DFT results

DFT-r2SCAN gives PbSWO6 in P3 (on the lattice of BaSWO6) (remark: doubtful) a computed smallest direct gap of 3.279 eV. SOGGA11 gives TlClBr2 in P1 a computed band gap of 2.34 eV. vdW-DF2 predicts that indium monosulfide in Pnnm (under biaxial strain of -1.2% in the (100) plane) has an energy relative to the unstrained cell of 1.266 meV/atom and a mean in-plane stress, positive in tension of -0.604 GPa. DFT-HSE06 predicts that TiNi2Si2 in I4/mmm has a volume of 12.6 Å³ per atom.